crystal & system & method & remark & result \\
\hline
Si segregated at the Σ5 (210)[001] symmetric tilt grain boundary in bcc W & one impurity atom per 0.90 nm² & r²SCAN & not checked against measurements & E(solute at its most stable site on either fracture surface) − E(solute on a substitutional site in bulk W) -2.96 eV \\
Si at the coincidence boundary between W (001) and TiN (001) & area per solute 0.80 nm², supercell with 8:9 surface cells, rotation angle 45°, in-plane strains in TiN of -0.2% and -0.2% & r²SCAN & not checked against measurements; an idealized interface, with no sites tried inside the TiN & fracture-surface segregation energy of a solute in W, from a bulk substitutional site to the W fracture surface, negative if bound -2.89 eV \\